[r²SCAN+DMFT at 600 K with a fixed double counting, paramagnetic, from the conductivity under 0.5 eV] full-Heusler AlCo2Mn: plasma energy of the conductivity under 0.5 eV by DMFT = 3.11 eV
[r²SCAN+DMFT at 600 K with no U on the anions, paramagnetic, from the conductivity under 0.5 eV] N2SnTi3 in No. 194, double counting: following, bands: r2scan, kelvin: 600, wavelength: 5000: plasma energy of the conductivity under 0.5 eV by DMFT = 4.65 eV